According to GGA-PBE, AgSbSeTe [No. 156] ((0001) biaxial strain, ε = -1%) has a strain normal to the (0001) plane of 1.028 %.

At the PBE+D3(BJ) level, Mo2V2S7Te [P3m1] (-2% biaxial strain in the (0001) plane) shows a strain normal to the (0001) plane of 0.784 %.

At the GGA-PBEsol level, Cu2GaAlO4 [P-3m1] (-2% biaxial strain in the (0001) plane) shows a strain normal to the (0001) plane of 0.759 %.

According to rev-vdW-DF2, Pb2Si3C4Ge [No. 156] ((0001) biaxial strain, ε = +1.5%) has a strain normal to the (0001) plane of -0.135 %.

According to GGA-PBEsol, Ga4AlP2As3 [No. 160] ((0001) biaxial strain, ε = -2.25%) has a strain normal to the (0001) plane of 1.107 %.

At the PBE+D3(BJ) level, InGaSSe [No. 187] ((0001) biaxial strain, ε = -1%) shows a strain normal to the (0001) plane of 0.620 %.

At the GGA-PBEsol level, Sc4AlN5 [R-3m] (-1.2% biaxial strain in the (0001) plane) shows a strain normal to the (0001) plane of 0.510 %.

According to GGA-PBEsol, AlVC2 [No. 156] ((0001) biaxial strain, ε = -2%) has a strain normal to the (0001) plane of 1.223 %.

According to GGA-PBEsol, La2ZnTiO6 [R-3] (-2% biaxial strain in the (0001) plane) has a strain normal to the (0001) plane of 1.751 %.

According to GGA-PBEsol, Mg6As3Bi [R-3m] (+1.5% biaxial strain in the (0001) plane) has a strain normal to the (0001) plane of -2.311 %.

According to GGA-PBEsol, Au5Ag6In3 [No. 156] ((0001) biaxial strain, ε = -2.25%) has a strain normal to the (0001) plane of 2.392 %.

At the rev-vdW-DF2 level, FeNbSe4 [No. 187] ((0001) biaxial strain, ε = -1.2%) shows a strain normal to the (0001) plane of 0.655 %.

According to GGA-PBEsol, ZrTaW4N6 [P3m1] (+1.5% biaxial strain in the (0001) plane) has a strain normal to the (0001) plane of -1.283 %.

According to rev-vdW-DF2, WMoTe4 [No. 164] ((0001) biaxial strain, ε = +2%) has a strain normal to the (0001) plane of -1.014 %.

According to r²SCAN, tungsten mononitride (WN) [No. 186] ((0001) biaxial strain, ε = +3%) has a strain normal to the (0001) plane of -2.163 %.

According to GGA-PBE, BaCd2P2 [No. 164] ((0001) biaxial strain, ε = -2.4%) has a strain normal to the (0001) plane of 1.558 %.